barium manganese fluoride(010) (space group Cmc2_1), 7.5 Å film by r2SCAN meta-GGA (remark: not the ground state) => IP 4.59 eV
Sr2CdTeO6(010) (space group C2/m), 5.7 Å film by mBEEF => IP 6.08 eV